DFT results

Formula & System & Method & Remark & A$_{iso}$(¹³⁹La) [MHz] & b(¹³⁹La) (A∥ = a$_{iso}$ + 2b) [MHz] \\
\hline
A-lanthanum(III) oxide & nearest-neighbor V$_\text{O}$–Hf$_\text{La}$ pair, charge -2, spin 3/2, on the O site with 4 La at a mean 2.39 Å, about C3v symmetry, nucleus: La with 7 O at 2.36 to 2.80 Å, 3.69 Å from the atom with the most spin & PBEsol on HSE06 geometries & hardly checked against measurements for such a metal; the ground state is unsure; the orbital term is left out, and may be large; the isotropic part lacks core polarization & 52.6 & 6.27 \\